Calculated properties

Q: What does r2SCAN+rVV10//rev-vdW-DF2 give for Co(CH3)Cl adsorbed on the Co(0001) surface (remark: the same calculation in rev-vdW-DF2 missed its lab check)?
A: The formation energy ΔEf with respect to solid cobalt and gaseous CH4, HCl and H2 is -0.33 eV.

Task: estimate the optB88-vdW//rev-vdW-DF2 result for cyclo[CCCH2CH2CH(O)CH] adsorbed on Ru(0001) (remark: the same calculation in rev-vdW-DF2 missed its lab check).
Answer: energy of formation from H2O(g), CH4(g) and H2(g) 5.48 eV

Q: What does r2SCAN+rVV10//rev-vdW-DF2 give for the cyclo-CCHCHCHCH adsorption structure on Cu(111) (remark: the same calculation in rev-vdW-DF2 missed its lab check)?
A: The E_form using CH4 gas and H2 gas as references is 7.01 eV.

Task: estimate the RPBE//rev-vdW-DF2 result for SiHCl adsorbed on Si-terminated ZrSi2(021) (axes c < a < b) (remark: the same calculation in rev-vdW-DF2 missed its lab check; some starts fell apart, so it may be short-lived).
Answer: energy of formation from SiH4(g), HCl(g) and H2(g) -1.13 eV